Formula, Symmetry, Theory, Result
beta-Sn3N4, -, PBEsol, V/N 17.0 A^3/atom
Eu2Cd6Zn11, R-3m, PBE+U, lattice parameter a 9.755 angstrom; cell length c 13.60 angstrom